Simulation summary

Task: estimate the DFT-r2SCAN result for Ba2Au3InGe4 [P-4m2].
Answer: electrons per atom (filled shells, In 5p) 2.1, band centre from the Fermi level (filled shells, In 5p) -4.23 eV, electrons per atom (filled shells, Ge 4s) 1.6, band centre from the Fermi level (filled shells, Ge 4s) -8.30 eV, electrons per atom (filled shells, Ge 4p) 3.2 and band centre from the Fermi level (filled shells, Ge 4p) -2.96 eV

Task: estimate the DFT-r2SCAN result for InPtMg [P-62m].
Answer: electrons per atom (filled shells, Pt 5d) 9.3, band centre from the Fermi level (filled shells, Pt 5d) -3.43 eV, electrons per atom (filled shells, In 5s) 1.4, band centre from the Fermi level (filled shells, In 5s) -5.82 eV, electrons per atom (filled shells, In 5p) 2.4 and band centre from the Fermi level (filled shells, In 5p) -3.49 eV

Task: estimate the DFT-r2SCAN result for U3AcCs2O12 [R-3m].
Answer: electrons per atom (filled shells, U 6d) 1.7, band centre from the Fermi level (filled shells, U 6d) -3.13 eV, electrons per atom (filled shells, U 5f) 2.5, band centre from the Fermi level (filled shells, U 5f) -1.80 eV, electrons per atom (filled shells, O 2p) 4.5 and band centre from the Fermi level (filled shells, O 2p) -2.01 eV

Task: estimate the DFT-r2SCAN result for Al4Pd3MgCa2 [P-4m2].
Answer: electrons per atom (filled shells, Pd 4d) 9.4, band centre from the Fermi level (filled shells, Pd 4d) -3.63 eV, electrons per atom (filled shells, Al 3p) 2.5 and band centre from the Fermi level (filled shells, Al 3p) -2.56 eV

Task: estimate the DFT-r2SCAN result for CoMg2Sc6 [Amm2].
Answer: electrons per atom (filled shells, Sc 3d) 1.9, band centre from the Fermi level (filled shells, Sc 3d) -1.05 eV, electrons per atom (filled shells, Co 3d) 7.9 and band centre from the Fermi level (filled shells, Co 3d) -1.94 eV

Task: estimate the DFT-r2SCAN result for Rh5PtTe8 [F-43m].
Answer: electrons per atom (filled shells, Te 5p) 4.0 and band centre from the Fermi level (filled shells, Te 5p) -3.66 eV

Q: What does DFT-r2SCAN give for ordered Sr0.8Ca0.2Au [P4/mmm]?
A: The electrons per atom (filled shells, Au 5d) is 9.9 and the band centre from the Fermi level (filled shells, Au 5d) is -4.65 eV.

Task: estimate the DFT-r2SCAN result for Nb2La3N5Se2 [I4/mmm].
Answer: electrons per atom (filled shells, N 2p) 4.0, band centre from the valence band top (filled shells, N 2p) -2.95 eV, electrons per atom (filled shells, Se 4p) 4.6 and band centre from the valence band top (filled shells, Se 4p) -1.90 eV

Q: What does DFT-r2SCAN give for Al4GaBa2Si3 [P-4m2]?
A: The electrons per atom (filled shells, Al 3p) is 2.1, the band centre from the Fermi level (filled shells, Al 3p) is -4.32 eV, the electrons per atom (filled shells, Si 3p) is 3.2 and the band centre from the Fermi level (filled shells, Si 3p) is -3.52 eV.

Q: What does DFT-r2SCAN give for PdBaO3 [R-3m]?
A: The electrons per atom (filled shells, Ba 5p) is 5.9, the band centre from the valence band top (filled shells, Ba 5p) is -11.26 eV, the electrons per atom (filled shells, Pd 4d) is 7.9, the band centre from the valence band top (filled shells, Pd 4d) is -4.19 eV, the electrons per atom (filled shells, O 2p) is 5.0 and the band centre from the valence band top (filled shells, O 2p) is -2.79 eV.

Task: estimate the r²SCAN+rVV10 result for C28H34Cl4Cu2N4O2 [P1].
Answer: electrons per atom (filled shells, N 2p) 3.4, band centre from the valence band top (filled shells, N 2p) -5.24 eV, electrons per atom (filled shells, H 1s) 0.6, band centre from the valence band top (filled shells, H 1s) -5.74 eV, electrons per atom (filled shells, Cu 3d) 9.3 and band centre from the valence band top (filled shells, Cu 3d) -2.11 eV

Task: estimate the DFT-r2SCAN result for ThY3Li4S8 [R-3m].
Answer: electrons per atom (filled shells, Y 4d) 1.8, electrons per atom (filled shells, Th 6d) 2.5, electrons per atom (filled shells, Th 5f) 0.6, band centre from the Fermi level (filled shells, Th 5f) -3.92 eV, electrons per atom (filled shells, S 3p) 4.8 and band centre from the Fermi level (filled shells, S 3p) -4.51 eV

Task: estimate the DFT-r2SCAN result for Al2Ni6B [Fm-3m].
Answer: electrons per atom (filled shells, Ni 3d) 8.9, band centre from the Fermi level (filled shells, Ni 3d) -2.46 eV, electrons per atom (filled shells, Al 3p) 2.4, band centre from the Fermi level (filled shells, Al 3p) -4.44 eV, electrons per atom (filled shells, B 2p) 2.7 and band centre from the Fermi level (filled shells, B 2p) -5.40 eV

Q: What does r²SCAN+U give for Mn3O5B [P2/m]?
A: The electrons per atom (filled shells, Mn 3d) is 5.1, the band centre from the valence band top (filled shells, Mn 3d) is -3.23 eV, the electrons per atom (filled shells, B 2p) is 1.0, the band centre from the valence band top (filled shells, B 2p) is -6.02 eV, the electrons per atom (filled shells, O 2p) is 5.1 and the band centre from the valence band top (filled shells, O 2p) is -4.44 eV.

Q: What does DFT-r2SCAN give for Eu2CaSbO6 [P21/c]?
A: The electrons per atom (filled shells, Sb 5p) is 1.0, the band centre from the Fermi level (filled shells, Sb 5p) is -6.17 eV, the electrons per atom (filled shells, O 2p) is 5.0 and the band centre from the Fermi level (filled shells, O 2p) is -3.91 eV.

Task: estimate the DFT-r2SCAN result for Gd3Ga5O12 [Ia-3d].
Answer: electrons per atom (filled shells, Gd 5d) 1.1, band centre from the valence band top (filled shells, Gd 5d) -2.33 eV, electrons per atom (filled shells, Gd 4f) 7.1, band centre from the valence band top (filled shells, Gd 4f) -1.92 eV, electrons per atom (filled shells, Ga 4s) 0.5 and band centre from the valence band top (filled shells, Ga 4s) -5.23 eV

Q: What does r²SCAN+U give for NpAg3Rb4Br12 [Im-3m]?
A: The electrons per atom (filled shells, Rb 4p) is 6.0, the band centre from the Fermi level (filled shells, Rb 4p) is -10.72 eV, the electrons per atom (filled shells, Ag 4d) is 9.8, the band centre from the Fermi level (filled shells, Ag 4d) is -3.03 eV, the electrons per atom (filled shells, Np 6d) is 2.3 and the electrons per atom (filled shells, Np 5f) is 3.9.

Q: What does DFT-r2SCAN give for hexagonal copper(II) selenide?
A: The electrons per atom (filled shells, Cu 3d) is 9.7, the band centre from the Fermi level (filled shells, Cu 3d) is -2.28 eV, the electrons per atom (filled shells, Se 4p) is 4.6 and the band centre from the Fermi level (filled shells, Se 4p) is -3.89 eV.

Q: What does DFT-r2SCAN give for ZnBaP2 [I4/mmm]?
A: The electrons per atom (filled shells, Ba 5p) is 6.0, the band centre from the Fermi level (filled shells, Ba 5p) is -13.15 eV, the electrons per atom (filled shells, Zn 3d) is 10, the band centre from the Fermi level (filled shells, Zn 3d) is -7.43 eV, the electrons per atom (filled shells, P 3p) is 4.3 and the band centre from the Fermi level (filled shells, P 3p) is -2.40 eV.

Q: What does DFT-r2SCAN give for Rh3Sc2Y3 [Cmcm]?
A: The electrons per atom (filled shells, Y 4d) is 1.9, the band centre from the Fermi level (filled shells, Y 4d) is -2.15 eV, the electrons per atom (filled shells, Sc 3d) is 1.8, the band centre from the Fermi level (filled shells, Sc 3d) is -2.11 eV, the electrons per atom (filled shells, Rh 4d) is 8.5 and the band centre from the Fermi level (filled shells, Rh 4d) is -2.69 eV.

Q: What does DFT-r2SCAN give for RhRuScSi2 [I-4m2]?
A: The electrons per atom (filled shells, Sc 3d) is 1.7, the band centre from the Fermi level (filled shells, Sc 3d) is -2.19 eV, the electrons per atom (filled shells, Ru 4d) is 7.6, the band centre from the Fermi level (filled shells, Ru 4d) is -2.75 eV, the electrons per atom (filled shells, Rh 4d) is 8.4 and the band centre from the Fermi level (filled shells, Rh 4d) is -3.41 eV.

Task: estimate the r²SCAN+rVV10 result for ThRbSe2F [P21/m].
Answer: electrons per atom (filled shells, Rb 4p) 6.0, band centre from the valence band top (filled shells, Rb 4p) -9.54 eV, electrons per atom (filled shells, Th 6d) 2.0, band centre from the valence band top (filled shells, Th 6d) -2.69 eV, electrons per atom (filled shells, Th 5f) 0.6 and band centre from the valence band top (filled shells, Th 5f) -1.26 eV

Q: What does r²SCAN+rVV10 give for ordered MnSe1.5S0.5 [Pm]?
A: The electrons per atom (filled shells, Mn 3d) is 5.3, the band centre from the Fermi level (filled shells, Mn 3d) is -3.70 eV, the electrons per atom (filled shells, Se 4p) is 4.5, the band centre from the Fermi level (filled shells, Se 4p) is -3.25 eV, the electrons per atom (filled shells, S 3p) is 4.6 and the band centre from the Fermi level (filled shells, S 3p) is -3.51 eV.

Task: estimate the DFT-r2SCAN result for Co4Sm3Ge13 [Pm-3n].
Answer: electrons per atom (filled shells, Sm 5d) 2.4, band centre from the Fermi level (filled shells, Sm 5d) -3.60 eV, electrons per atom (filled shells, Co 3d) 8.0, band centre from the Fermi level (filled shells, Co 3d) -2.06 eV, electrons per atom (filled shells, Ge 4s) 1.5 and band centre from the Fermi level (filled shells, Ge 4s) -8.44 eV

Q: What does DFT-r2SCAN give for Sn3InAg4Ca2 [P-4m2]?
A: The electrons per atom (filled shells, Sn 5s) is 1.6, the band centre from the Fermi level (filled shells, Sn 5s) is -7.45 eV, the electrons per atom (filled shells, Sn 5p) is 3.4 and the band centre from the Fermi level (filled shells, Sn 5p) is -2.45 eV.

Q: What does DFT-r2SCAN give for RaSnTeO6 [P312]?
A: The electrons per atom (filled shells, Sn 5s) is 0.7, the band centre from the valence band top (filled shells, Sn 5s) is -5.86 eV, the electrons per atom (filled shells, Sn 5p) is 0.9, the band centre from the valence band top (filled shells, Sn 5p) is -3.35 eV, the electrons per atom (filled shells, Te 5s) is 0.7 and the band centre from the valence band top (filled shells, Te 5s) is -8.97 eV.

Q: What does DFT-r2SCAN give for SnCd2Tl3F9 [P-3m1]?
A: The electrons per atom (filled shells, Sn 5s) is 1.8, the band centre from the valence band top (filled shells, Sn 5s) is -3.28 eV, the electrons per atom (filled shells, Sn 5p) is 0.7, the band centre from the valence band top (filled shells, Sn 5p) is -5.06 eV, the electrons per atom (filled shells, F 2p) is 5.7 and the band centre from the valence band top (filled shells, F 2p) is -4.19 eV.

Q: What does DFT-r2SCAN give for Ga16Co3Dy4 [P4/mmm]?
A: The electrons per atom (filled shells, Ga 4p) is 2.0 and the band centre from the Fermi level (filled shells, Ga 4p) is -3.55 eV.

Task: estimate the r²SCAN+rVV10 result for NpBi3Tl3S8 [R-3m].
Answer: electrons per atom (filled shells, Np 6d) 2.3, electrons per atom (filled shells, Np 5f) 3.9, band centre from the valence band top (filled shells, Np 5f) -0.82 eV, electrons per atom (filled shells, S 3p) 4.6 and band centre from the valence band top (filled shells, S 3p) -2.36 eV

Task: estimate the r²SCAN+rVV10 result for C18H15ClN2O2 [P-1].
Answer: electrons per atom (filled shells, C 2p) 2.7, band centre from the valence band top (filled shells, C 2p) -4.98 eV, electrons per atom (filled shells, H 1s) 0.7, band centre from the valence band top (filled shells, H 1s) -5.70 eV, electrons per atom (filled shells, O 2p) 4.7 and band centre from the valence band top (filled shells, O 2p) -3.13 eV

Task: estimate the DFT-r2SCAN result for Ni5Cr [P-62m].
Answer: electrons per atom (filled shells, Cr 3d) 5.2, band centre from the Fermi level (filled shells, Cr 3d) -2.08 eV, electrons per atom (filled shells, Ni 3d) 8.8 and band centre from the Fermi level (filled shells, Ni 3d) -2.21 eV

Task: estimate the DFT-r2SCAN result for Pt7Ge2Sb [I4/mmm].
Answer: electrons per atom (filled shells, Pt 5d) 9.0, band centre from the Fermi level (filled shells, Pt 5d) -3.55 eV, electrons per atom (filled shells, Ge 4s) 1.4, band centre from the Fermi level (filled shells, Ge 4s) -10.22 eV, electrons per atom (filled shells, Ge 4p) 2.8 and band centre from the Fermi level (filled shells, Ge 4p) -5.10 eV